Calculated properties

clean Si(001)-(2×1), reaction C (adatom) + Si (top layer) → C (top layer) + Si (adatom) (incorporation of an adatom), 2.36 nm² cell
functional: r2SCAN+rVV10
average C-surface bond length for an adsorbed C atom: 1.82 Å
mean bond length ⟨d(C–host)⟩ for C in the first surface layer: 1.84 Å